DFT results

Within LAK ΔSCF on r²SCAN geometries, an In atom (neighbours O at 2.09, 2.10, 2.17 and 2.26 Å; H at 1.77 Å; nearest metal In at 3.24 Å; 1.77 Å from the defect) at an O vacancy holding one H (charge +1; as H on metal; the missing O was bonded to 2 In and 1 Ga; nearest metals In at 1.9 Å, In at 2.1 Å, Ga at 2.6 Å, Ga at 3.1 Å and Ga at 3.3 Å) in amorphous InGaO_x (In/Ga = 2/1) (remark: not checked against measurements; a learned potential made the glass; without the cell's charged background, about 0.2 eV higher per unit of positive charge) is found to have an In 3d binding energy relative to the average for indium in the defect-free film of 0.05 eV.
Within LAK ΔSCF on r²SCAN geometries, an In atom (neighbours O at 2.02, 2.06, 2.08 and 2.09 Å; nearest metal Ga at 3.24 Å) in amorphous mixed oxide of indium, gallium and zinc in the atomic proportions 4:1:1 (undefected host, quenched structure no. 4) (remark: not checked against measurements; a learned potential made the glass) is found to have an In 3d binding energy relative to the average for indium in the defect-free film of 0.39 eV.
Within LAK ΔSCF on r²SCAN geometries, an In atom (neighbours O at 2.09, 2.10, 2.19 and 2.19 Å; H at 1.79 Å; nearest metal In at 3.25 Å; 1.79 Å from the defect) at an O vacancy holding one H (charge -1; as H on metal; the missing O was bonded to 3 In; nearest metals In at 1.7 Å, In at 1.9 Å, In at 2.4 Å, Ga at 3.4 Å and In at 3.4 Å) in amorphous In-Ga oxide (In:Ga = 1:1) (remark: not checked against measurements; a learned potential made the glass; metals trap two of the electrons, and in HSE06 such forms are almost never as stable as charge +1; without the cell's charged background, about 0.2 eV higher per unit of positive charge) is found to have an In 3d binding energy relative to the average for indium in the defect-free film of -0.75 eV.
Within LAK ΔSCF on r²SCAN geometries, an In atom (neighbours O at 2.05, 2.07, 2.13, 2.30, 2.39 and 2.51 Å; nearest metal Zn at 2.94 Å; 2.57 Å from the defect) at an O vacancy (charge +2; the missing O was bonded to 3 In; nearest metals In at 2.3 Å, In at 2.6 Å, In at 2.7 Å, Ga at 2.8 Å and Ga at 3.1 Å) in amorphous InGaZnO4 quenched at 3 K/ps (remark: not checked against measurements; a learned potential made the glass; without the cell's charged background, about 0.2 eV higher per unit of positive charge) is found to have an In 3d binding energy relative to the average for indium in the defect-free film of 0.65 eV.